- tetragonal Ti2FePt2CuAl2 [No. 115], Li dopant on a Cu site (Li(Cu)), 1 in 4: r2SCAN substitution energy -0.40 eV
- Ruddlesden–Popper Sr3Ti2O7, Mo dopant on a Sr site (Mo(Sr)) (12-fold site), 1 in 12: r²SCAN+rVV10 (remark: doubtful: it includes the strain energy of another functional's geometry) substitution energy 7.42 eV
- tetragonal TaWGeSi3 [No. 99], vanadium dopant on a W site, 1 in 4: PET-OMat-S (machine-learned potential) substitution energy -0.32 eV
- tetragonal Ag2HgGeTe4 [No. 82], Cd dopant on a Hg site (Cd(Hg)), 1 in 4: BEEF-vdW (remark: doubtful: it includes the strain energy of another functional's geometry) substitution energy -0.78 eV